Simulation summary

triclinic C19H8AuCl10Tl (P-1) by r2SCAN+rVV10 => principal component of the electric field gradient at the gold site -91.4 ×10²¹ V/m², (V_xx − V_yy)/V_zz at the Au site 0.14, modulus of the gold nuclear quadrupole coupling e²Qq/h 1209 MHz, position of the highest-frequency peak in the gold NQR spectrum 607 MHz
orthorhombic intermetallic YMg5Ir (Cmcm) by r²SCAN => principal component of the electric field gradient at the iridium site -10.6 ×10²¹ V/m², (V_xx − V_yy)/V_zz at the Ir site 0.99, modulus of the iridium nuclear quadrupole coupling e²Qq/h 209 MHz, position of the highest-frequency peak in the iridium NQR spectrum 121 MHz
monoclinic AuSc4Se2S (P2/m) by r²SCAN => principal component of the electric field gradient at the gold site 23.9 ×10²¹ V/m², (V_xx − V_yy)/V_zz at the Au site 0.90, modulus of the gold nuclear quadrupole coupling e²Qq/h 315 MHz, position of the highest-frequency peak in the gold NQR spectrum 178 MHz
orthorhombic Gd2YIrAu2In3 (Amm2) by r²SCAN => principal component of the electric field gradient at the iridium site 14.0 ×10²¹ V/m², (V_xx − V_yy)/V_zz at the Ir site 0.47, modulus of the iridium nuclear quadrupole coupling e²Qq/h 275 MHz, position of the highest-frequency peak in the iridium NQR spectrum 143 MHz, principal component of the electric field gradient at the gold site 27.9 ×10²¹ V/m², (V_xx − V_yy)/V_zz at the Au site 0.13
Nd3Au3Bi4 (I-43d) by r2SCAN+rVV10 => principal component of the electric field gradient at the gold site -1.10 ×10²¹ V/m², (V_xx − V_yy)/V_zz at the Au site 0.00, modulus of the gold nuclear quadrupole coupling e²Qq/h 14.5 MHz, position of the highest-frequency peak in the gold NQR spectrum 7.26 MHz
tetragonal Mg2Pd4Pt2B (magnesium palladium platinum boride) (I4/mmm) by r²SCAN => principal component of the electric field gradient at the palladium site -2.52 ×10²¹ V/m²
monoclinic PtGeSb (P21/c) by r²SCAN => principal component of the electric field gradient at the germanium site -12.2 ×10²¹ V/m², modulus of the germanium nuclear quadrupole coupling e²Qq/h 57.6 MHz, position of the highest-frequency peak in the germanium NQR spectrum 8.79 MHz
monoclinic intermetallic Ba8AgZn2 (C2/m) by r²SCAN => principal component of the electric field gradient at the silver site 2.72 ×10²¹ V/m², (V_xx − V_yy)/V_zz at the Ag site 0.13, principal component of the electric field gradient at the zinc site -3.94 ×10²¹ V/m², (V_xx − V_yy)/V_zz at the Zn site 0.44, modulus of the zinc nuclear quadrupole coupling e²Qq/h 11.6 MHz, position of the highest-frequency peak in the zinc NQR spectrum 3.36 MHz
trigonal intermetallic Sc3Cu2Au (P-3m1) by r²SCAN => principal component of the electric field gradient at the gold site -0.51 ×10²¹ V/m², (V_xx − V_yy)/V_zz at the Au site 0.00, modulus of the gold nuclear quadrupole coupling e²Qq/h 6.76 MHz, position of the highest-frequency peak in the gold NQR spectrum 3.38 MHz
orthorhombic intermetallic Fe6Pd5Pt (Immm) by r²SCAN => principal component of the electric field gradient at the platinum site 2.65 ×10²¹ V/m², (V_xx − V_yy)/V_zz at the Pt site 0.40
tetragonal HgIn2F2 (mercury indium fluoride) (I4/mmm) by r²SCAN => principal component of the electric field gradient at the mercury site 4.73 ×10²¹ V/m², (V_xx − V_yy)/V_zz at the Hg site 0.00, modulus of the mercury nuclear quadrupole coupling e²Qq/h 44.2 MHz, position of the highest-frequency peak in the mercury NQR spectrum 22.1 MHz
monoclinic intermetallic CrRh6Ir2 (C2/m) by r²SCAN => principal component of the electric field gradient at the iridium site -1.97 ×10²¹ V/m², (V_xx − V_yy)/V_zz at the Ir site 0.71
monoclinic Rh3IrGe4 (rhodium iridium germanide) (Pm) by r²SCAN => principal component of the electric field gradient at the iridium site 21.8 ×10²¹ V/m², (V_xx − V_yy)/V_zz at the Ir site 0.07, modulus of the iridium nuclear quadrupole coupling e²Qq/h 429 MHz, position of the highest-frequency peak in the iridium NQR spectrum 215 MHz
tetragonal intermetallic CaY2Ir2 (P4/mbm) by r²SCAN => principal component of the electric field gradient at the iridium site -4.69 ×10²¹ V/m², (V_xx − V_yy)/V_zz at the Ir site 0.59, modulus of the iridium nuclear quadrupole coupling e²Qq/h 92.5 MHz, position of the highest-frequency peak in the iridium NQR spectrum 48.9 MHz
tetragonal intermetallic HfPd5Al4 (P4/mmm) by r²SCAN => principal component of the electric field gradient at the hafnium site -8.36 ×10²¹ V/m², modulus of the hafnium nuclear quadrupole coupling e²Qq/h 681 MHz, position of the highest-frequency peak in the hafnium NQR spectrum 146 MHz
tetragonal intermetallic Ir2AgGa2 (P4/mbm) by r²SCAN => principal component of the electric field gradient at the iridium site -17.9 ×10²¹ V/m², (V_xx − V_yy)/V_zz at the Ir site 0.72, modulus of the iridium nuclear quadrupole coupling e²Qq/h 353 MHz, position of the highest-frequency peak in the iridium NQR spectrum 191 MHz
HgAu2Cl8 (C2/c) by r2SCAN+rVV10 => principal component of the electric field gradient at the mercury site 2.44 ×10²¹ V/m², (V_xx − V_yy)/V_zz at the Hg site 0.73, modulus of the mercury nuclear quadrupole coupling e²Qq/h 22.8 MHz, position of the highest-frequency peak in the mercury NQR spectrum 12.4 MHz, principal component of the electric field gradient at the gold site -3.22 ×10²¹ V/m², (V_xx − V_yy)/V_zz at the Au site 0.90
orthorhombic intermetallic Sc6IrZn5 (Cmmm) by r²SCAN => principal component of the electric field gradient at the iridium site 1.94 ×10²¹ V/m², (V_xx − V_yy)/V_zz at the Ir site 0.84, modulus of the iridium nuclear quadrupole coupling e²Qq/h 38.2 MHz, position of the highest-frequency peak in the iridium NQR spectrum 21.2 MHz
monoclinic intermetallic Pd2AuSn4 (C2/m) by r²SCAN => principal component of the electric field gradient at the gold site -11.4 ×10²¹ V/m², (V_xx − V_yy)/V_zz at the Au site 0.80
Ni2PtZn4 (I4/mmm) by r²SCAN => principal component of the electric field gradient at the platinum site 7.46 ×10²¹ V/m², (V_xx − V_yy)/V_zz at the Pt site 0.00
triclinic CsNaHg2F8 (cesium sodium mercury fluoride) (P-1) by r²SCAN => principal component of the electric field gradient at the mercury site 22.8 ×10²¹ V/m², (V_xx − V_yy)/V_zz at the Hg site 0.28, modulus of the mercury nuclear quadrupole coupling e²Qq/h 213 MHz, position of the highest-frequency peak in the mercury NQR spectrum 108 MHz
monoclinic Rb6Au2I3Cl (C2/m) by r2SCAN+rVV10 => principal component of the electric field gradient at the gold site -2.38 ×10²¹ V/m², (V_xx − V_yy)/V_zz at the Au site 0.05, modulus of the gold nuclear quadrupole coupling e²Qq/h 31.4 MHz, position of the highest-frequency peak in the gold NQR spectrum 15.7 MHz
triclinic intermetallic V3Pd6Pt2 (P-1) by r²SCAN => principal component of the electric field gradient at the platinum site 5.87 ×10²¹ V/m², (V_xx − V_yy)/V_zz at the Pt site 0.50
orthorhombic intermetallic Nb6VAu (Cmmm) by r²SCAN => principal component of the electric field gradient at the gold site -8.39 ×10²¹ V/m², (V_xx − V_yy)/V_zz at the Au site 0.11